Simulation summary

monoclinic Sc2AlN3 (space group #11), substitutional Zn impurity at the Al site, substitution level 1/4
functional: LDA
remark: doubtful
total spin magnetic moment of the cell: 0.110 μB
largest on-site spin moment: 0.019 μB

MnBi2Te4 (space group R-3m), neutral Bi-on-Te antisite (next to 3 Bi), 28-atom cell
functional: PBE+D3(BJ)
remark: doubtful: the moment doesn't fit the electron count, so bands are partly filled on this k-mesh
total spin magnetic moment of the cell: 19.22 μB
largest on-site spin moment: 4.035 μB